- TlHo3Te2 (Immm), (103) surface: r2SCAN+rVV10 specific surface energy 0.8 J/m²
- Fe-langasite Sr₃Fe₃TaSi₂O₁₄(101̄0) surface: r²SCAN specific surface energy 0.9 J/m²
- BiPtSe (P213), (210) surface: r²SCAN specific surface energy 0.6 J/m²
- Li₂Ag₅Cd(201) surface (Pbam, #55): r²SCAN specific surface energy 0.8 J/m²
- AuRhTe₄(100) surface (P2/m, #10): r2SCAN+rVV10 specific surface energy 0.5 J/m²
- cesium tungstate(210) surface (Pnma, #62): r2SCAN+rVV10 specific surface energy 0.4 J/m²
- Sc₆Ru₇Al₁₆(100) surface (Fm3̄m, #225): r2SCAN+rVV10 specific surface energy 2.1 J/m²
- alpha-zirconium diantimonide(110) surface: r²SCAN specific surface energy 0.9 J/m²
- AgHgGaS₃(112̄) surface (Cm, #8): r²SCAN specific surface energy 0.3 J/m²
- BaSnGeO₅(100) surface (C2/c, #15): r²SCAN specific surface energy 0.5 J/m²
- V₅Ge₃(110) surface (I4/mcm, #140): r²SCAN specific surface energy 2.0 J/m²
- Cu2HgSnTe4 (I-42m), (110) surface: r2SCAN+rVV10 specific surface energy 0.5 J/m²
- Pb₁₅CrTe₁₆(310) surface (Im3̄m, #229): r²SCAN specific surface energy 0.2 J/m²
- SrGaSiH (P3m1), (0001) surface: r2SCAN+rVV10 (remark: may be polar) specific surface energy 0.8 J/m²
- La4Ni3O10 (I4/mmm), (001) surface: r²SCAN specific surface energy 1.1 J/m²
- CuIn(001) surface (Pnma, #62): RPBE (remark: perhaps lowered by a distortion) specific surface energy 0.5 J/m²
- ThCr2Si2-type LaIr₂Si₂(105) surface: r²SCAN specific surface energy 1.6 J/m²
- ordered HgTe₀.₂₅S₀.₇₅(010) surface (Pmn2₁, #31): r2SCAN+rVV10 specific surface energy 0.3 J/m²
- La₂AlSb₄(101) surface (P4̄m2, #115): r2SCAN+rVV10 specific surface energy 0.9 J/m²
- LaPd₂Au(012) surface (Pmma, #51): r²SCAN specific surface energy 1.0 J/m²
- strontium plumbate(110) surface (P1̄, #2): r²SCAN specific surface energy 0.7 J/m²
- perovskite SrIrO₃(001) surface (Pnma, #62): r²SCAN specific surface energy 1.3 J/m²
- BaLa3Se4 (P63/mmc), (10-16) surface: r2SCAN+rVV10 specific surface energy 0.9 J/m²
- Ba₄AuSn₁₁O₁₆(010) surface (P1, #1): r²SCAN specific surface energy 0.3 J/m²
- NaGeTaO₅(221̄) surface (C2/c, #15): r²SCAN specific surface energy 1.2 J/m²
- MgAl2O4 (Cmcm), (131) surface: r²SCAN specific surface energy 1.5 J/m² [lab value: MgAl2O4 (spinel, Fd-3m): mean surface energy = 1.8 J/m² (surface enthalpy, average over faces, derived indirectly, oxide melt solution calorimetry)]
- YNiCu(011) surface (Cmcm, #63), spin-paired calculation: r²SCAN specific surface energy 1.2 J/m²
- sperrylite (platinum diarsenide), (210) slab: r²SCAN (remark: may be polar) specific surface energy 1.5 J/m²
- YNi₄In₆(100) surface (I4̄2m, #121), spin-paired calculation: r²SCAN specific surface energy 1.3 J/m²
- HfVAs(110) surface (I4/mmm, #139): r²SCAN specific surface energy 1.6 J/m²
- SbO(AsO₄) (P2₁2₁2₁, #19), (001) slab: r²SCAN specific surface energy 1.1 J/m²
- Ca₂PN₃(010) surface (Cmc2₁, #36): r²SCAN (remark: perhaps lowered by a distortion) specific surface energy 1.1 J/m²